First-principles data

Zn2Th in P6/mmm
functional: GGA-PBEsol
electronic DOS in a window of about ±0.2 eV centered on the Fermi energy: 0.998 states/eV per atom
Hill shear modulus: 39.81 GPa
polycrystalline Young's modulus (Hill): 103.4 GPa
second-order elastic constant C11: 165.4 GPa
second-order elastic constant C12: 51.21 GPa
second-order elastic constant C13: 69.56 GPa

SiC in P3m1, pressure: 0.5 GPa
functional: GFN1-xTB (tight binding)
remark: doubtful: it relaxed to a cell whose proportions differ from the given one's by over 8%
electronic DOS in a window of about ±0.2 eV centered on the Fermi energy: 0.204 states/eV per atom